Calculated properties

When Mn on Al's site in ScAl (Pm-3m) is calculated with PBEsol on r2SCAN geometries, the μ(Mn) is 0 Bohr magnetons.
We ran r2SCAN on r2SCAN+rVV10 geometries on a C atom (in C4H9O2Sb; bonded to H, O and C) of the adsorbed product of the step O-Sb(OEt)2* + H → O-Sb(OEt)(OCHMe)* + H2 (earlier: Sb(OEt)3 binds at O-H and loses OEt as EtOH) on α-cristobalite SiO2(101) surface with 4.9 single silanol groups per nm² (0.61 nm⁻² coverage) (remark: the product may have lower forms; less sure, as electrons probably drifted into a level that the hole pulls down) and found that its Bader charge on core-ionised C, counting the hole's positive charge is -0.31 e, its μ_spin(C) with the core hole is 0.47 Bohr magnetons and its number of electrons gained by the adsorbate on core-hole formation from Bader analysis, which overestimates the charge transfer is 0.09.
When the initially bare monoclinic WO3 (001) surface at a HCl coverage of 3.7 nm⁻² (periodic surface cell, 1.08 nm² in area) is calculated with HSE06//r2SCAN+rVV10, the highest occupied energy level in the top half of the slab with respect to vacuum is -8.91 eV and the local LUMO energy in the slab's upper half (vacuum level as zero) is -6.50 eV.
When Pt(MeCp)Me3 adsorbed on 4H-SiC(0001), with one H on each top Si atom (non-dissociative adsorption, θ = 1.02 nm⁻²) is calculated with RPBE-D3//r2SCAN+rVV10 (remark: not checked against measurements), the ΔE_ads (negative means binding) is -0.50 eV.
When a Hf atom (bonded to 6 O at 1.99 to 2.24 Å; 2.1 Å from the defect's centre; 1.1 Å into the monoclinic HfO2 from the interface) at an O vacancy (charge +2; 0.6 Å into the amorphous SiO2 from the interface) in a stack of monoclinic HfO2(001) on amorphous SiO2 is calculated with PBEsol ΔSCF on HSE06 geometries (remark: atoms' shifts narrowly missed their lab check; one small model of the interface; the frozen core made Hf's shifts 21% too large in test molecules), the Hf 4f core-electron binding energy (CEBE) minus its mean inside the monoclinic HfO2 without the defect is 1.22 eV, the Hf 4f binding-energy shift excluding final-state screening, referenced to the average inside monoclinic HfO2 without the defect is 1.12 eV and the Hf 4f core-level shift due to final-state effects, taking as reference the mean line inside the defect-free monoclinic HfO2 layer is 0.10 eV.
When outward diffusion of O at the Si-terminated CoSi2(111) surface (the most weakly bound atom of an adsorbed layer of 10.1 O atoms/nm² (5 per cell), with the others left on the surface, from its most stable site 2.58 to 5.16 Å deep to that up to 2.58 Å deep) is calculated with rev-vdW-DF2 (remark: not checked against measurements; the thin clean slab is slightly more stable with its upper planes slid; the layer reconstructs the surface, and other reconstructions may be lower; metastable, as a structure with a displaced host atom lies lower; the saddle leads to a state with a displaced host atom; not the effective barrier, as the route passes a lower minimum that would trap the atom), the saddle-point energy relative to the initial site, ZPE not included is 0.39 eV.
When the aqueous cleavage of the Y-O bond of Y(OH)F(H2O)-OY(OH)2(H2O) (a cluster model of Y2O3) by acid hydrolysis with H3O⁺ (3 further explicit waters, etchant at 1 mol/L, hydrolysis) is calculated with ωB97M-V/C-PCM//B3LYP-D4 (remark: this method missed its lab check; includes the metal's uptake of water; the metal may hold too few waters; forms with a further bridge, which can be much lower, were left out), the relative Gibbs energy of the pre-reactive complex (25 °C, separated reactants as zero) is -196.4 kJ/mol, the Gibbs energy of activation Δ‡G from separated reactants (yttrium–oxygen bond cleavage, T = 25 °C) is -131.0 kJ/mol and the free energy of the product complex with respect to the isolated reactants at 25 °C is -141.5 kJ/mol.
We ran PBEsol on HSE06 geometries on the Si-Ti pair (Si_Hf–Ti_Hf) in m-hafnium oxide (charge -1, spin 1/2, about C1 symmetry, nucleus: O with 1 Si at 1.65 Å, 1 Ti at 2.02 Å and 1 Hf at 2.08 Å, 2.02 Å from the atom with the most spin) and found that its isotropic part of the ¹⁷O hyperfine tensor is 3.46 MHz, its axial component of the ¹⁷O hyperfine tensor, (A∥ − A_iso)/2 is -0.98 MHz, its eQV_zz/h at the ¹⁷O nucleus is 1.80 MHz and its integrated spin magnetization in the atom's Voronoi volume is 0.008 electrons.
When an In atom (bonded to 5 O at 2.08 to 2.19 Å) in amorphous In-Ga-Zn oxide (In:Ga:Zn = 1:2:1) (defect-free, quenched sample 5) is calculated with HSE06 on r2SCAN geometries (remark: such values missed their lab check, which had only other elements; a learned potential made the glass), the QCC C_Q for In-115 is 288 MHz.
When a Zn atom (neighbours O at 1.96, 1.98, 2.01 and 2.03 Å; nearest metal Zn at 3.06 Å; 2.44 Å from the defect) at interstitial H (charge 0; as unbonded H; nearest metals Zn at 2.4 Å, Ga at 2.6 Å, Ga at 2.7 Å, Ga at 2.7 Å and Ga at 2.8 Å) in amorphous Ga-Zn-O with Ga:Zn = 5:1 is calculated with HSE06 on r2SCAN geometries (remark: a learned potential made the glass; the isotropic part lacks core polarization; this form is never the stable one in HSE06), the isotropic ⁶⁷Zn hyperfine coupling constant is -10.7 MHz, the ⁶⁷Zn hyperfine principal value (smallest in magnitude) is -10.2 MHz, the ⁶⁷Zn HFC tensor principal value of intermediate magnitude is -10.8 MHz and the ⁶⁷Zn hyperfine coupling A_zz (largest-magnitude principal value) is -11.1 MHz.
When an O atom (bonded to 1 Ga and 3 Zn at 1.87 to 2.00 Å) in amorphous oxide with a metal composition of In:Ga:Zn = 1:1:4 (no defects, quench #5) is calculated with HSE06 on r2SCAN geometries (remark: such values missed their lab check; a learned potential made the glass), the ¹⁷O quadrupolar coupling constant C_Q is 2.22 MHz.
When C on O's site with added H near the interface of amorphous Al2O3 on amorphous InGaZnO4 (3.5 Å into the amorphous InGaZnO4 from interface 2) is calculated with HSE06 (remark: one site in one model), the integrated spin density in charge state +4 is 1 Bohr magnetons and the Hirshfeld spin on the main spin-bearing atom, In, q = +4 is 0.26 Bohr magnetons.
We ran harmonic transition-state theory on optB88-vdW//rev-vdW-DF2 on the loss of one H atom from adsorbed CH3OH to the Ir(211) surface, leaving CH3O* and H*, at a fluorine precoverage of 12.8 atoms per nm² (slab area 1.09 × 10⁻¹⁴ cm² per cell) (remark: the same calculation in rev-vdW-DF2 missed its lab check on clean surfaces' barriers; the layer rearranges into a higher form than its reference, and a lower one may exist; the barrier may be far too high, as the path may not begin at the reactant's lowest pose) and found that its log10 of the backward rate constant in site⁻¹ s⁻¹ at 300 °C and unit coverages is 7.7.
We ran r2SCAN on an O atom (bonded to 2 In and 1 Ga; 3.94 Å from the defect) at an O vacancy (charge 0; the missing O was bonded to 3 In; nearest metals In at 1.7 Å, In at 2.0 Å, In at 2.3 Å, Ga at 3.0 Å and Ga at 3.5 Å) in amorphous oxide with a metal composition of In:Ga:Zn = 3:2:1 (remark: such values missed their lab check; a learned potential made the glass) and found that its ¹⁷O quadrupolar coupling constant C_Q is 5.20 MHz and its quadrupole asymmetry parameter η is 0.31.
When the Cl interstitial (Cl_i) in ordered Mg0.5Zn0.5Se (P-4m2) (alloy with ordered site occupancies) is calculated with r2SCAN+rVV10, the Bader charge of the Cl atom in charge state -1 is -0.86 e.
When a shorted metal/Al0.67Sc0.33N/metal structure ((0001)-oriented wurtzite film, Ru(0001) electrodes) (8 cation planes thick, ordered alloy with zigzag chains of the rarer cation, hcp Ru strained to fit the film, abrupt single-domain model, with 2/3 N added for each outermost cation at its top interface, polarized away from the top interface) is calculated with PBEsol on r2SCAN+rVV10 geometries (remark: not checked against measurements), the normal component of the electric field within the film (negative if directed against the polarisation) is -4.1 MV/cm.